DFT results

RbMoO6As [Fddd] was studied in DFT-HSE06, where its net moment equals 0.00 μB/atom.
Fe4Si [I4/m] was studied in DFT-r2SCAN, where its energy of the cheapest swap of two unlike atoms equals 0.29 eV.
Al18Cr36C18O [P-6m2] (ISPIN = 1) was studied in DFT-r2SCAN, where its volume equals 10.8 Å³/atom.
Within the filling of voids (the only filling that fitted), TaTi4N4 [I4/m] (element: O) is found to have a O atoms taken up per formula unit of 1.